Formula	Space group	Case	Functional	avg. 1NN radial relaxation around the defect (+ outward, − inward) [Å]	Maximum host-atom displacement [Å]
Sc4YN5	Immm	neutral nitrogen vacancy defect (VN) (site 2 of 3), 30-site supercell	PBE	0.089	0.124
ordered Ta0.25Nb0.75Se2	P3m1	neutral selenium vacancy defect (VSe) (site 2 of 8), 36-site supercell	PBE+D3(BJ)	0.284	0.638
ordered GeS0.5Te0.5	Cm	neutral tellurium-on-sulfur antisite (TeS) (site 1 of 2), 32-site supercell	PBEsol	0.199	0.223
In2Ga4P3Sb3	Pmm2	neutral Ga vacancy (next to 4 P), 24-atom cell	r²SCAN	-0.278	0.573
MoWNb2Se8	Pmm2	neutral niobium vacancy defect (VNb) (site 2 of 2), 24-site supercell	r²SCAN+rVV10	0.032	0.083
ordered AlAs0.75P0.25	P-43m	neutral aluminum-on-phosphorus antisite (AlP), 64-site supercell	PBEsol	0.164	0.164
tantala	C2/m	neutral oxygen vacancy defect (VO) (site 3 of 3), 28-site supercell	PBE	0.062	0.247
trigonal selenium	-	neutral single vacancy (VSe), 27-site supercell	PBEsol	-0.208	0.253
TiSnGe2O8	Cmmm	neutral Ge vacancy, 24-atom cell	PBEsol	0.164	0.423
Mg2GeSiN4	Pc	neutral germanium-on-nitrogen antisite (GeN) (site 2 of 4), 32-site supercell	PBE	0.362	0.618
ordered In0.25Ga0.75P	R3m	neutral gallium-on-phosphorus antisite (GaP) (site 3 of 4), 32-site supercell	PBEsol	0.074	0.084
Zn2MgO3	P21	neutral zinc vacancy defect (VZn) (site 1 of 2), 24-site supercell	PBE	0.192	0.221